First-principles data

Boltzmann equation in PET-MAD, on a structure that the potential relaxed and DFT didn't run on Mg2Zr7O16 (space group P-1, No. 2), temperature: 300 finished: coherence fraction κ_C/κ_L at room temperature (MLIP, BTE) = 47.52 %, 4ph share of the total scattering rate of heat-carrying phonons at room temperature (phonon BTE with an ML potential) = 5.8 %, cutoff MFP giving half of the total lattice thermal conductivity at room temperature by the BTE with a machine-learned force field = 8.7 nm, lattice thermal conductivity κ_a at room temperature (Boltzmann transport, ML potential) = 2.06 W/(m K), κ_lat along the b axis at room temperature from the phonon Boltzmann equation with a machine-learned potential = 2.20 W/(m K), lattice thermal conductivity κ_L in the c direction at room temperature from the phonon BTE with a machine learning interatomic potential = 2.29 W/(m K)
Boltzmann equation in PET-MAD, on a structure that the potential relaxed and DFT didn't run on AgLaPd2O4 (space group P4_2/mmc, No. 131), temperature: 300 finished: isotropic average of the lattice thermal conductivity κ_l at room temperature from MLP-based BTE calculations = 3.48 W/(m K), lattice thermal conductivity along the most conductive direction at room temperature from the Boltzmann transport equation with a machine-learned potential = 6.51 W/(m K), LTC in the most thermally resistive direction at room temperature from the phonon Boltzmann equation with MLIP force constants = 1.97 W/(m K), anisotropy factor κ_lat(max)/κ_lat(min) at room temperature from the BTE with MLIP force constants = 3.30, orientation-averaged phonon thermal conductivity at room temperature excluding phonon-isotope scattering (BTE with MLIP force constants) = 3.51 W/(m K), average fractional linewidth Γ/ω at room temperature from the phonon BTE with an ML potential = 3.09 %
r²SCAN run on TaNb2N4 (space group P4/mmm, No. 123) finished: photon-energy span of the optically clear window above the lowest-lying plasmon mode = 0.00 eV, photon-energy span of the hyperbolic band = 0.00 eV, chroma C* = 15, L* colour parameter = 71, color coordinate a* = -14, b* color value (+ yellow, − blue) = -7
r²SCAN+rVV10 run on SnGe2Se3 (space group P3m1) finished: mean atomic volume = 24.3 Å³ per atom
GGA-PBEsol run on GeAs (space group Fm-3m), (331) surface finished: surface formation energy = 0.67 J/m2
HSE run on Ba6Sn2NH (space group Fm-3m, No. 225) finished: calculated E_g = 0.00 eV
r²SCAN+U run on MgNiP2O7 (space group Cc) finished: mean atomic volume = 10.8 Å³ per atom
GGA-PBEsol run on half-Heusler MgCuSn finished: total magnetic moment per atom = 0.00 Bohr magnetons per atom
Boltzmann equation in PET-MAD, on a structure that the potential relaxed and DFT didn't run on YOF (space group Fm-3m, No. 225), temperature: 300 finished: coherence fraction κ_C/κ_L at room temperature (MLIP, BTE) = 15.71 %, 4ph share of the total scattering rate of heat-carrying phonons at room temperature (phonon BTE with an ML potential) = 4.5 %, cutoff MFP giving half of the total lattice thermal conductivity at room temperature by the BTE with a machine-learned force field = 20.3 nm, lattice thermal conductivity κ_a at room temperature (Boltzmann transport, ML potential) = 5.31 W/(m K), κ_lat along the b axis at room temperature from the phonon Boltzmann equation with a machine-learned potential = 5.31 W/(m K), lattice thermal conductivity κ_L in the c direction at room temperature from the phonon BTE with a machine learning interatomic potential = 5.31 W/(m K)
r²SCAN run on ordered CsCdIn0.5Al0.5Te3 (space group C2/c, No. 15), temperature: 300 finished: highest principal lattice thermal conductivity (LTC) at room temperature from an r2SCAN phonon BTE calculation = 0.33 W/(m K), mean κ_lat at room temperature with no phonon–isotope scattering (r2SCAN phonon BTE) = 0.28 W/(m K), four-phonon (4ph) share of scattering among the phonons responsible for heat transport at room temperature from the Peierls–Boltzmann equation in r2SCAN = 26.6 %, phonon mean free path at 50% cumulative lattice thermal conductivity at room temperature (BTE, r2SCAN) = 4.0 nm, lattice thermal conductivity along the a axis at room temperature from the Boltzmann transport equation with r2SCAN = 0.33 W/(m K), κ_L along b at room temperature (r2SCAN, phonon BTE) = 0.33 W/(m K)
r²SCAN+rVV10 run on beta-Mg3As2, temperature: 300 finished: lattice thermal conductivity along the c axis at room temperature (BTE, r2SCAN) = 2.48 W/(m K)
r²SCAN run on SiB2O5 (space group C2, No. 5) finished: bulk modulus K = 119 GPa